We ran r²SCAN with independent particles and HSE06's gap, at 1064 nm on Rb2KTaOS3 (Cm) (gap: HSE06, wavelength: 1064, thickness: 500) and found that its refractive index at 1064 nm is 1.99 and its birefringence at 1064 nm is 0.130.